Simulation summary

With r²SCAN+D3(BJ), we obtain for C10H12N2O8S2 [P-1, triclinic] (-1% (001) biaxial strain) a computed smallest valence-to-conduction band gap at the same k-point of 3.840 eV.

With GW (G0W0 from r²SCAN), we obtain for Ge2Sn3ZnO6 [P4mm] (at 2 GPa) a computed smallest valence-to-conduction band gap at the same k-point of 1.757 eV.

With HSE06@PBE, we obtain for SrAlGeH [P3m1, trigonal] (+2% (10-10) biaxial strain) a computed smallest valence-to-conduction band gap at the same k-point of 1.598 eV.

With PBE0@PBE, we obtain for CuAu-ordered InAlAs2 [P-4m2] (at 2 GPa) a computed smallest valence-to-conduction band gap at the same k-point of 2.224 eV.

Calculations on CsLuCdSe3 [Cmcm] (on the lattice of CsLuCdTe3) with HSE06@PBE yield a computed smallest valence-to-conduction band gap at the same k-point of 2.677 eV.

With HSE06, we obtain for Nb4Ir4Ga2BiSb [I-4, tetragonal] (+4.5% shear, axes [110] and [001]) a computed smallest valence-to-conduction band gap at the same k-point of 1.013 eV, a hole eff. mass (directional harmonic avg.) of 0.480 mₑ, an elastic strain energy of 10.54 meV atom⁻¹ and a shear stress of 3.937 GPa.

With HSE03, we obtain for BePbN2 [I-42d] a computed smallest valence-to-conduction band gap at the same k-point of 1.012 eV.

With HSE06, we obtain for CsAgZnSe2 [Cmme, orthorhombic] a computed smallest valence-to-conduction band gap at the same k-point of 2.827 eV and a hole eff. mass (directional harmonic avg.) of 0.861 mₑ.